| Crystal | Symmetry | Functional | Volume per atom [A^3/atom] |
|---|---|---|---|
| ZnCd5SnO8 | Immm, No. 71 | DFT-r2SCAN | 13.4 |
| FeRh2In | Fm-3m, No. 225 | MACE-MPA-0 (machine-learned potential) | 15.4 |